Compound; Symmetry; Theory; Electric field gradient Vzz at La [×10²¹ V/m²]; η of the EFG at La; La NQCC (absolute value) [MHz]; Highest zero-field quadrupole resonance frequency of the La nuclei [MHz]; Electric field gradient Vzz at Mn [×10²¹ V/m²]; η of the EFG at Mn
orthorhombic LaMn2Al10 intermetallic; Cmcm, orthorhombic; DFT (r2SCAN); 2.12; 0.84; 10.5; 2.09; -1.01; 0.88